First-principles data

Compound & Space group & Functional & Remark & top zone-centre optical mode [cm^-1] \\
\hline
AgGa$_{2}$W & P4/mmm & PET-OMAD-S (machine-learned potential) & without LO-TO splitting & 214 \\